First-principles data

[r2SCAN meta-GGA] orthorhombic La7S in Cmcm, #63: ħω_p = 2.06 eV, root-mean-square Fermi velocity = 2.50 ×10⁵ m/s, interconnect figure of merit ρλ = 31.8 ×10⁻¹⁶ Ω m², lowest free-carrier plasma energy = 1.95 eV, maximum Drude plasma frequency = 2.22 eV, ρλ product along the best axis = 27.9 ×10⁻¹⁶ Ω m²
[r2SCAN+rVV10] In15Bi4Sb in P4/mmm: occupied Bi 6p band center relative to the Fermi level = -2.83 eV, occupation n_5s per Sb atom = 1.7, occupied Sb 5s band center relative to the Fermi level = -8.64 eV, occupation n_5p per Sb atom = 3.2, occupied Sb 5p band center relative to the Fermi level = -2.78 eV
[r2SCAN+U] monoclinic BaAgFeF7 in Cc, #9: elastic constant C44 = 27.6 GPa, elastic constant C55 = 16.2 GPa, elastic constant C66 = 23.5 GPa, elastic constant C15 = 6.8 GPa, elastic constant C25 = 7.6 GPa, elastic constant C35 = 1.2 GPa
[r2SCAN meta-GGA] La3Si2 in P4/mbm: density of states at the Fermi level = 0.80 per eV per atom
[r2SCAN meta-GGA] monoclinic SrSnO3 in C2/m, #12, Mössbauer signal from 119Sn nuclei: δIS (Sn, rel. to CaSnO3 or SnO2) = 0.22 mm/s, nuclear quadrupole splitting of Sn = 0.96 mm/s, principal component of the electric field gradient at the tin site = -11.3 ×10²¹ V/m², asymmetry parameter η of the Sn EFG tensor = 0.34
[HSE06 hybrid DFT] monoclinic Ca2Fe2Ge2C in C2/m, #12: computed band gap = 0.1 eV
[r2SCAN meta-GGA] orthorhombic Mn5SiP2 in Immm, #71: average Bader charge of Mn = 0.57 e, average Bader charge of Si = -0.63 e, average Bader charge of P = -1.12 e
[r2SCAN meta-GGA] tetragonal Ti3Pt4Sb4 in I-42m, #121: n-type DOS effective mass = 0.97 m_e, 300 K effective density of conduction-band states NC = 2.4e+19 cm^-3, splitting between the lowest and second-lowest conduction bands = 0.18 eV, effective mass of a hole (m*h) = 0.81 m_e, valence band DOS mass = 2.3 m_e, NV (300 K) = 9e+19 cm^-3
[r2SCAN meta-GGA] tetragonal ZrVAg in P4/nmm, #129: average Bader charge of Zr = 0.78 e, average Bader charge of V = -0.28 e, average Bader charge of Ag = -0.50 e
[r2SCAN meta-GGA] CaMgPt2Ga4 in Amm2: bare Drude plasma energy = 5.31 eV, minimum principal-axis bare plasma energy ħω_p,min = 4.53 eV, lowest bulk plasmon energy = 14.21 eV, localised surface plasmon Q factor (−ε1/ε2) for 633 nm light = 0.35, solar absorptivity of the opaque material = 36 %, visible light transmission (VLT) through a 10 nm film = 28 %
[r2SCAN+rVV10] triclinic C26H10F2N4S2 in P-1, #2: occupation n_2p per C atom = 2.6, VBM-referenced center of mass of the occupied C 2p partial DOS = -5.36 eV, occupation n_1s per H atom = 0.7, VBM-referenced center of mass of the occupied H 1s partial DOS = -6.09 eV, occupation n_2p per N atom = 3.5, VBM-referenced center of mass of the occupied N 2p partial DOS = -3.89 eV
[r2SCAN meta-GGA] Ge2SbO6 in C2/c: magnitude of CQ(Sb) = 53.1 MHz, maximum antimony nuclear quadrupole resonance (NQR) frequency = 14.6 MHz
[r2SCAN meta-GGA] BaPtIn3 in I4mm: bare Drude plasma energy = 4.88 eV, minimum principal-axis bare plasma energy ħω_p,min = 4.31 eV, lowest bulk plasmon energy = 10.57 eV, localised surface plasmon Q factor (−ε1/ε2) for 633 nm light = 0.82, solar absorptivity of the opaque material = 37 %, visible light transmission (VLT) through a 10 nm film = 37 %
[r2SCAN meta-GGA] rhombohedral Rh4B3 in R-3m, #166: L* = 76, colour parameter a* = 1, colour coordinate b* = 5, chroma (C*ab) = 5
[r2SCAN meta-GGA] triclinic Ti5Ta4W2 in P-1, #2: average Bader charge of Ti = 0.72 e, average Bader charge of Ta = -0.26 e, average Bader charge of W = -1.28 e
[r2SCAN meta-GGA] orthorhombic MgTaB4 in Immm, #71: computed E_gap with SO coupling = 0.00 eV